[TASK] interstitial hydrogen close to the interface of amorphous Al₂O₃ with the (001) face of In₂O₃ in the bixbyite structure, at a depth of 2.1 Å inside bixbyite In₂O₃ measured from interface 1, with 1 O bond(s) in the +1 charge state and 1 In bond(s) in the -1 charge state (remark: one site in one model; one charge is only metastable; not converged with the cell's size; its depth differs with its charge; the same calculation in HSE06 missed its lab check): +1/-1 transition level above the VBM of bixbyite In₂O₃ = 3.16 eV